With r2SCAN meta-GGA, we obtain for ordered Mg<sub>0.125</sub>Zn<sub>0.875</sub>O [F-43m, no. 216] a G-modulus of 42 GPa and a Young's modulus E of 115 GPa.
Calculations on Cu3TaTe4 [P-43m] (temperature: 300) with r2SCAN meta-GGA yield a c-axis phonon thermal conductivity κ<sub>ph</sub> at T = 300 K (Boltzmann transport equation, r²SCAN meta-GGA) of 4.43 W/mK.
With r²SCAN+rVV10, we obtain for InZn<sub>3</sub> [Cmcm, no. 63] a volume per atom of 17 A^3/atom.
Calculations on MnCaPH [P4/nmm, no. 129] with r2SCAN meta-GGA yield a volume per atom of 16 A^3/atom.
Calculations on Sm<sub>3</sub>NaSiS<sub>7</sub> [P6<sub>3</sub>, no. 173] with HSE06 hybrid DFT yield a formation enthalpy of -1.8 eV per atom.
With r2SCAN meta-GGA, we obtain for the (001) surface of Cu2CdSiS4 [Pmc21] an E<sub>surf</sub> of 0.6 J/m^2.
With r²SCAN+U, with HSE06's ε∞, we obtain for cobalt(II) tantalate [P4<sub>2</sub>/mnm, no. 136] a highest zone-centre vibrational frequency including the LO shift of 888 1/cm and a zero-frequency birefringence of 0.
Calculations on AlCo<sub>2</sub>Ge<sub>2</sub> [P-3m1, no. 164] with r²SCAN+rVV10 yield a density of 7.34 g/cc, an atomisation energy per atom of 4.56 eV per atom and a DOS at E<sub>F</sub> of 0.35 per eV per atom.
With HSE06 hybrid DFT, we obtain for SnSi2O6 [C2/c] a calculated bandgap of 5.3 eV.
With PBEsol, with HSE06's band energies, we obtain for w-boron nitride (carriers: holes) a μ<sub>h</sub> (best axis, full matrix elements) of 610 cm²/Vs, an in-plane hole mobility (ab plane of a tetragonal, trigonal or hexagonal crystal) of 610 cm²/Vs, a μ<sub>h</sub> along c (tetragonal, trigonal or hexagonal) of 390 cm²/Vs, a hole weighted mobility μ<sub>w</sub> (mobility × DOS mass^(3/2)) of 700 cm²/Vs, a hole momentum relaxation time of 280 fs and a magnitude of the Seebeck coefficient at a hole concentration of 10¹⁸ cm⁻³ in that model of 500 μV/K.
Calculations on KAlH4 [Pnma] with r²SCAN+rVV10 yield a compression modulus of 14 GPa.
Calculations on SnHgSrBa [P4/nmm, no. 129] (temperature: 300, bands: hse06, carriers: holes, doping: 19) with AMSET without the carriers' screening of phonons (r²SCAN's bands fitted to HSE06's, with spin-orbit coupling) yield a relative contribution of polar optical phonons to hole scattering in the pure crystal at 300 K of 91 %, an inverse hole lifetime due to polar phonons in the impurity-free crystal at 300 K of 10.7 per ps and a p-type Seebeck coefficient S (10¹⁹ cm⁻³, 300 K, AMSET) of 277 μV/K.
With PBEsol, harmonic, we obtain for Rh<sub>2</sub>ScTmTe<sub>2</sub> [P-4m2, no. 115] (element: Te) a PBEsol frequency of the lowest zone-center optical mode (imaginary given as negative) of 107 1/cm, a highest zone-centre vibrational frequency in PBEsol neglecting LO–TO splitting of 233 1/cm, a minimum phonon wavenumber over wave vectors that double the unit cell (DFT-PBEsol, negative when imaginary) of 55 1/cm, a GGA-PBEsol frequency of the leading phonon instability (negative, 0 if absent) of 0 1/cm, an upper edge of the PBEsol phonon spectrum of 244 1/cm and an average phonon frequency (PBEsol) of 148 1/cm.
With r²SCAN+U, we obtain for ZnCu<sub>5</sub>O<sub>8</sub> [I-4m2, no. 119] a magnetization M of 0.0 μB per atom.
With r2SCAN meta-GGA, we obtain for CuCo<sub>3</sub> [Pm-3m, no. 221] a formation enthalpy of 0.1 eV per atom.
With r²SCANh, we obtain for Y<sub>3</sub>Ge<sub>6</sub>N<sub>11</sub> [P4bm, no. 100] a volume per atom of 13 A^3/atom.